First-principles data

formula	symmetry	case	functional	energy difference ΔE with respect to the Pm arrangement having 46% dissimilar-atom pairs [meV per atom]
Mg2CdZnTe4	Pm	62% unlike-species pairs, Pm ordering	PET-OMAD-S (machine-learned potential)	2.012
Mg3Zn5O8	Pm	42% unlike-species pairs, Pm ordering	rigid-ion Morse (force field)	-0.373